First-principles data

PdBaP in #194 by r²SCAN → bulk modulus 73 GPa
Al2In2AsBi3 in #25 by HSE06 → energy of mixing from Al4AsBi3 and In4AsBi3 in the Pmm2 structure 7.269 meV/atom
ScCl3 in Pm-3m by HISS → calculated band gap 4.8 eV
Er2CaS3 in #164 by GGA-PBEsol → calculated band gap 0.0 eV
Cu3PSe4 (copper selenophosphate) in #215 by HISS (remark: without LO-TO splitting) → top optical phonon 408 cm⁻¹
CaNbNO2 in I4cm by vdW-DF3-opt1 (remark: doubtful) → mean electron mass 0.57 electron masses
ZnCd2BeSe4 in #160 by GGA-PBEsol → lowest optical phonon at the zone centre (negative if imaginary) 27.50 cm⁻¹
CdAu2SiS4 in #121 by r2SCAN+SOC → hole mass (harmonic mean over directions) 0.248 m_e
Fe3Co2 in #12, ε_biax = +2.4% in the (001) plane, all other strains zero by N12 → density of states within about 0.2 eV of the Fermi level 0.882 states/eV per atom, spin polarisation near the Fermi level -67.70 %, largest spin moment on one atom 2.552 μB, energy relative to the unstrained cell 16.81 meV/atom, mean in-plane stress, positive in tension 10.27 GPa
SnGaCuSe4 in #82, constrained to the CuAlSnSe4 lattice by DD-RSH-CAM → calculated smallest direct gap 1.655 eV
RuCoCaGe2 in #119 by GAM → energy of formation -0.1 eV per atom
ReNbS3Se in #156 by r2SCAN+D3(BJ) → volume 19 Å³ per atom
Zn2CdS2Se in #160 by M06-SX → calculated band gap 1.8 eV
Ti2FeH2 in I4/mmm by r²SCAN → energy of formation -0.4 eV per atom
Mo3Ta2C2N3 in #187 by r²SCAN → volume 11 Å³ per atom
Zn4HgSTe4 in #160, -0.5% [1-100] uniaxial strain by Stillinger-Weber (force field) (remark: without LO-TO splitting) → top optical phonon 396 cm⁻¹
CoFe2Ir6Zr3 in #12 by vdW-DF-cx → density of states within about 0.4 eV of the Fermi level 0.990 states/eV per atom, spin polarisation near the Fermi level -22.46 %, largest spin moment on one atom 1.952 μB
Ag3AuSn2 in P-3m1, on the lattice of Pd3AuSn2 by HISS → calculated band gap 0.0 eV
Ga2Sb2Te5Se in #8 by rVV10 → calculated band gap 0.5 eV
La4O4TeS in Cmmm, +1.6% biaxial strain in the (100) plane, other dimensions held by r²SCAN → energy relative to the unstrained cell 5.637 meV/atom, mean in-plane stress, positive in tension 2.564 GPa
Pb2Co2Sr in #139 by SevenNet-0 (machine-learned potential) (remark: doubtful: it relaxed to a cell whose proportions differ from the given one's by over 8%) → volume 23 Å³ per atom
RhRuBa2Ge2 in #115 by r²SCAN (remark: doubtful: it relaxed to a cell whose proportions differ from the given one's by over 8%) → density of states within about 0.2 eV of the Fermi level 0.820 states/eV per atom, shear modulus (Hill average) 15.44 GPa, Young's modulus (Hill average) 37.21 GPa, elastic constant C11 102.2 GPa, elastic constant C12 28.24 GPa, elastic constant C13 8.42 GPa
SrCaLa2Rh in P4/mmm by r2SCAN+SOC → volume 38 Å³ per atom
B20 MnSi in P213 by PET-OMat-S (machine-learned potential) → lowest optical phonon at the zone centre (negative if imaginary) 195.4 cm⁻¹